Simulation summary

Ag$_4$In (C2/m, monoclinic); r²SCAN; intrinsic resistivity at 300 K 4.9 μΩ·cm